DFT results

| Crystal | Symmetry | Functional | Remark | HfO2–TiO2 mixing energy (P42/nmc endmembers as reference) [meV/atom] |
|---|---|---|---|---|
| HfO8Ti3 | No. 121 | MACE-MPA-0 (machine-learned potential) | doubtful: the cell and its end members may not have kept one structure | -5.333 |
| hafnium titanate | No. 88 | DFT-PBEsol | doubtful: the cell and its end members may not have kept one structure | -57.57 |